Computed values

| compound | space group | system | functional | remark | result |
|---|---|---|---|---|---|
| alpha-quartz SiO2 | - | complex formed by substitutional Al on the Si site and a Cu interstitial, charge -1, spin 1/2, about C2 symmetry, nucleus: O with 2 Si at 1.62 Å, 4.59 Å from the atom with the most spin, mean of 2 alike | HSE06 | this charge is never the stable one | isotropic hyperfine interaction with the oxygen-17 nucleus -4.78 MHz; axial component of the ¹⁷O hyperfine tensor, (A∥ − A_iso)/2 -1.22 MHz; quadrupolar coupling constant χ of oxygen-17 -5.00 MHz; asymmetry parameter of the electric-field-gradient (EFG) tensor 0.29; Voronoi spin population of the atom 0.007 electrons; s contribution to the site's PAW-sphere spin magnetisation 0.001 electrons |
| baddeleyite-type HfO2 | - | substitutional Cu on the Hf site, charge +1, spin 1, about C1 symmetry, nucleus: O with 2 Hf at 2.06 to 2.09 Å and 1 O at 2.30 Å, 2.71 Å from the atom with the most spin | PBEsol on HSE06 geometries | a lower, rearranged state exists; the ground state is unsure | isotropic hyperfine interaction with the oxygen-17 nucleus -13.5 MHz; axial component of the ¹⁷O hyperfine tensor, (A∥ − A_iso)/2 -44.6 MHz; quadrupolar coupling constant χ of oxygen-17 -8.82 MHz; Voronoi spin population of the atom 0.630 electrons |
| α-Al2O3 | R-3c | C on O's site next to N on O's site, charge +2, spin 1/2, about C1 symmetry, nucleus: O with 1 C at 1.49 Å and 3 Al at 1.87 to 2.09 Å, 1.49 Å from the atom with the most spin | DD-PBE0 on HSE06 geometries | - | isotropic hyperfine interaction with the oxygen-17 nucleus -7.83 MHz; axial component of the ¹⁷O hyperfine tensor, (A∥ − A_iso)/2 -9.93 MHz; quadrupolar coupling constant χ of oxygen-17 -7.68 MHz; Voronoi spin population of the atom 0.050 electrons |
| wurtzite ZnO | P63mc | C on O's site, charge +1, spin 3/2, about C3v symmetry, nucleus: O with 4 Zn at 1.93 to 2.00 Å, 3.22 Å from the atom with the most spin, mean of 9 alike | HSE06 | this charge is never the stable one | isotropic hyperfine interaction with the oxygen-17 nucleus -3.51 MHz; axial component of the ¹⁷O hyperfine tensor, (A∥ − A_iso)/2 -2.63 MHz; quadrupolar coupling constant χ of oxygen-17 -0.65 MHz; asymmetry parameter of the electric-field-gradient (EFG) tensor 0.50; Voronoi spin population of the atom 0.041 electrons; s contribution to the site's PAW-sphere spin magnetisation 0.002 electrons |
| beta-Ga2O3 | - | complex formed by substitutional Al on the Ga site and interstitial O, charge -1, spin 1/2, on the Ga site with 6 O at a mean 2.00 Å, about C1 symmetry, nucleus: O with 3 Ga at 1.87 to 1.93 Å and 1 O at 2.13 Å, 2.13 Å from the atom with the most spin | PBEsol on HSE06 geometries | this charge is never the stable one | isotropic hyperfine interaction with the oxygen-17 nucleus -40.1 MHz; axial component of the ¹⁷O hyperfine tensor, (A∥ − A_iso)/2 -32.8 MHz; quadrupolar coupling constant χ of oxygen-17 2.40 MHz; Voronoi spin population of the atom 0.193 electrons |
| InGaZnO4 | P2/m | interstitial Ga, Ga and Zn ordered in rows, charge +2, spin 1/2, about Cs symmetry, nucleus: O with 1 Zn at 2.04 Å and 3 In at 2.10 to 2.16 Å, 2.1 Å from the atom with the most spin, mean of 2 alike | r2SCAN on HSE06 geometries | this charge is never the stable one; in a test radical the isotropic part was over 25% off the all-electron value | isotropic hyperfine interaction with the oxygen-17 nucleus -70.1 MHz; axial component of the ¹⁷O hyperfine tensor, (A∥ − A_iso)/2 -11.5 MHz |
| bixbyite In2O3 | - | substitutional Co on the In site, charge 0, spin 2, on the In site with 6 O at a mean 2.18 Å, about S6 symmetry, nucleus: O with 1 Co at 2.06 Å and 3 In at 2.16 to 2.23 Å, 2.06 Å from the atom with the most spin, mean of 6 alike | r2SCAN on HSE06 geometries | in a test radical the isotropic part was over 25% off the all-electron value | isotropic hyperfine interaction with the oxygen-17 nucleus -14.1 MHz; axial component of the ¹⁷O hyperfine tensor, (A∥ − A_iso)/2 -4.29 MHz |
| HfZrO4 | Pc | substitutional Ga on the Hf site, polar orthorhombic phase, Hf and Zr in alternate (001) planes, charge -2, spin 1/2, about C1 symmetry, nucleus: O with 1 Ga at 1.96 Å, 1 Hf at 2.07 Å and 1 Zr at 2.09 Å, 1.96 Å from the atom with the most spin | r2SCAN on HSE06 geometries | this charge is never the stable one; in a test radical the isotropic part was over 25% off the all-electron value | isotropic hyperfine interaction with the oxygen-17 nucleus -88.0 MHz; axial component of the ¹⁷O hyperfine tensor, (A∥ − A_iso)/2 -9.14 MHz |
| sinoite (Si2N2O) | - | substitutional Cu on the Si site, charge -2, spin 1/2, about C1 symmetry, nucleus: O with 1 Si at 1.57 Å and 1 Cu at 1.85 Å, 1.85 Å from the atom with the most spin | r2SCAN on HSE06 geometries | in a test radical the isotropic part was over 25% off the all-electron value | isotropic hyperfine interaction with the oxygen-17 nucleus -36.6 MHz; axial component of the ¹⁷O hyperfine tensor, (A∥ − A_iso)/2 -12.3 MHz |
| monoclinic ZrO2 | P21/c | vacancy of O next to a vacancy of Zr, charge -1, spin 1/2, on the O site with 3 Zr at a mean 2.09 Å, about C1 symmetry, nucleus: O with 2 Zr at 1.93 to 2.00 Å, 2.82 Å from the atom with the most spin | HSE06 | this charge is never the stable one | isotropic hyperfine interaction with the oxygen-17 nucleus -8.29 MHz; axial component of the ¹⁷O hyperfine tensor, (A∥ − A_iso)/2 -4.66 MHz; quadrupolar coupling constant χ of oxygen-17 1.07 MHz; asymmetry parameter of the electric-field-gradient (EFG) tensor 0.48; Voronoi spin population of the atom 0.025 electrons; s contribution to the site's PAW-sphere spin magnetisation 0.001 electrons |
| HfSiO4 | I4_1/amd | complex formed by a missing Hf atom and a H interstitial, charge 0, spin 1/2, about C1 symmetry, nucleus: O with 1 Si at 1.61 Å and 2 Hf at 2.13 to 2.27 Å, 2.73 Å from the atom with the most spin | DD-PBE0 on HSE06 geometries | this charge is never the stable one | isotropic hyperfine interaction with the oxygen-17 nucleus -1.86 MHz; axial component of the ¹⁷O hyperfine tensor, (A∥ − A_iso)/2 -4.73 MHz; Voronoi spin population of the atom 0.024 electrons |